Ti₄CdC₂As in P6̄m2
functional: SevenNet-0 (machine-learned potential)
remark: without LO-TO splitting
highest Γ-point phonon frequency: 503 1/cm

HfWMn4 in F-43m
functional: SevenNet-l3i5 (machine-learned potential)
remark: without LO-TO splitting
highest Γ-point phonon frequency: 307 1/cm

HfMoNb in P3m1
functional: DFT (PBEsol)
remark: without LO-TO splitting
highest Γ-point phonon frequency: 198 1/cm

C₁₈H₁₀Cl₂N₂O₄ in P2₁/c, external pressure of 6 GPa
functional: rVV10
remark: without LO-TO splitting
highest Γ-point phonon frequency: 3228 1/cm

Pb6CdSnSe8 in P2/m
functional: SevenNet-0 (machine-learned potential)
remark: without LO-TO splitting
highest Γ-point phonon frequency: 145 1/cm

C₂H₆N₄Se₂ in P2₁/c, external pressure of 3 GPa
functional: r2SCAN+D3(BJ)
remark: without LO-TO splitting
highest Γ-point phonon frequency: 3386 1/cm

Mg2ZrRu4Ge in P4/mmm
functional: DFT (PBEsol)
remark: without LO-TO splitting
highest Γ-point phonon frequency: 352 1/cm

LaYMn₂CSi₂ in Cm
functional: PET-OMat-S (machine-learned potential)
remark: without LO-TO splitting
highest Γ-point phonon frequency: 751 1/cm